## melt-quenched amorphous InGaZnO<sub>4</sub> (quench rate 270 K/ps), Zn atom (bonded to 5 O; 3.88 Å from the defect) at an O vacancy (charge 0; the missing O was bonded to 1 In, 1 Ga and 2 Zn; nearest metals Ga at 1.5 Å, Zn at 1.8 Å, In at 2.3 Å, Zn at 2.6 Å and Ga at 3.4 Å)
LAK on r2SCAN geometries results
remark: such values missed their lab check; a learned potential made the glass; the structure isn't a minimum in HSE06; includes a lasting rearrangement of the glass
electric quadrupole interaction constant C_Q(⁶⁷Zn): 18.2 MHz